Calculated properties

H/Ge(100)-(2×1) at 1 ML coverage (one H on each dimerized Ge), band of the antisymmetric C-H stretch of CH3 bonded to C (2 modes per cell) at the reacting site after the step Ge-H* + Hf(NEtMe)4 → Ge-NEtMe* + HfH(NEtMe)3, 1.3 nm² cell / PBEsol (remark: the product may have lower forms) / average bond length for the stretching mode 1.103 Å
[WO(C<sub>7</sub>H<sub>4</sub>O<sub>3</sub>)(OH)<sub>2</sub>(H<sub>2</sub>O)] (solvent: water), distorted octahedral, singlet, ligand bound by 1 carboxyl O and 1 phenolic O; ligand, in any protonation state: salicylate / B3LYP-D4/C-PCM with no outer waters / tungsten–phenolic O bond length 1.935 Å / W–O_carboxyl bond distance 2.009 Å / W–O bond length for the oxo ligand 1.713 Å / W–OH bond length 1.898 Å / W–OH₂ distance 2.373 Å
amorphous Ga-Zn oxide (Ga:Zn = 1:5), O atom (neighbours Ga at 1.91 Å (which has 3 O), Zn at 2.00 Å (4 O), Zn at 2.00 Å (4 O), Zn at 2.17 Å (4 O); 2.48 Å from the defect) at an O vacancy (charge 0; the missing O was bonded to 1 Ga and 3 Zn; nearest metals Ga at 1.4 Å, Zn at 1.7 Å, Zn at 2.0 Å, Zn at 2.3 Å and Zn at 3.4 Å) / r²SCAN with a full core hole (remark: such values missed their lab check; a learned potential made the glass) / change in oxygen K-edge X-ray absorption onset energy from that of the same atom without the defect -0.29 eV / O K-edge absorption centroid shift relative to the same atom without the defect -0.27 eV
amorphous oxide with a metal composition of In:Ga:Zn = 1:3:6, O atom (bonded to 1 In, 1 Ga and 1 Zn; 3.94 Å from the defect) at interstitial H (charge -1; as H on metal; nearest metals Zn at 1.7 Å, Zn at 1.9 Å, Zn at 2.0 Å, Zn at 3.1 Å and Zn at 3.4 Å) / HSE06 on r²SCAN geometries (remark: such values missed their lab check; a learned potential made the glass; usually not the lowest form at this charge; includes a lasting rearrangement of the glass) / ¹⁷O quadrupolar coupling constant C_Q 4.68 MHz
zincblende GaP, complex formed by substitutional Si on the Ga site and substitutional O on the P site, charge -1, spin 1/2, about C1 symmetry, nucleus: Si with 1 O at 1.60 Å and 3 P at 2.26 to 2.36 Å, part of the defect, 3.74 Å from the atom with the most spin / HSE06 (remark: this charge is never the stable one) / net unpaired spin inside the atomic Voronoi polyhedron 0.005 electrons / d-projected spin magnetization within the atom's PAW sphere 0.001 electrons
ZrSiO<sub>4</sub> with an amorphous structure, reaction Si-O + NH3 → Si-NH2 + H-O of one molecule with one Si-O bond, at one 1.68 Å bond picked as typical, with the attacked Si bonded to 4 O, and the leaving O to 2 Si and 1 Zr at angles of 87° and 123° to the bond / rev-vdW-DF2 on r²SCAN+rVV10 geometries (remark: the same calculation in r2SCAN+rVV10 missed its lab check on reaction energies; a learned potential made the glass; other bonds change too; the search is unsure in glasses with a metal) / ΔE<sub>rxn</sub> (vs. free molecule + empty glass, negative = favourable) 0.94 eV
amorphous oxide of Ga and Zn in the atomic ratio 5:1, O atom (bonded to 3 Ga; 2.41 Å from the defect) at interstitial H (charge -1; as H on metal; nearest metals Zn at 1.6 Å, Ga at 1.7 Å, Ga at 3.0 Å, Ga at 3.1 Å and Ga at 3.6 Å) / LAK on r²SCAN geometries (remark: such values missed their lab check; a learned potential made the glass; usually not the lowest form at this charge) / ¹⁷O quadrupolar coupling constant C_Q 5.14 MHz
otherwise H-passivated (110) surface of Si, band of the Si-H stretch of SiH2 bonded to Cl and Ge (the lower in wavenumber of 2 such; one mode per cell) at the reacting site after the step SiH2Cl2(g) → SiH2Cl* + Cl* (at two bonded surface atoms (bare Si and bare Ge)), 1.3 nm² cell / r²SCAN+rVV10 (remark: the product may have lower forms) / average bond length for the stretching mode 1.483 Å / Cartesian force constant of the bonded pair projected onto the bond axis 16.8 eV/Å²